Calculated properties

When CsLi2BiBr6 in R-3 (+0.5% (10-10) biaxial strain) is calculated with HSE06, the calculated smallest direct gap is 4.309 eV.